Simulation summary

- gray antimony (Sb), under an applied pressure of 1 GPa: DFT (LDA) Drude plasma energy (mean over directions) 2.820 eV, Drude plasma energy (in the basal plane) 3.172 eV, Drude plasma energy (along c) 1.932 eV, resistivity times mean free path, ρλ (mean over directions) 60.51 10⁻¹⁶ Ω m², resistivity times mean free path, ρλ (in the basal plane) 50.06 10⁻¹⁶ Ω m², resistivity times mean free path, ρλ (along c) 103.9 10⁻¹⁶ Ω m²